DFT results

layer of atomic H on the ferromagnetic Co(0001) surface, 14.7 H atoms per nm² by rev-vdW-DF2 (remark: this method missed its lab check on pure metals) => average adsorption energy per H atom with respect to ½ H2(g), negative for exothermic adsorption -0.49 eV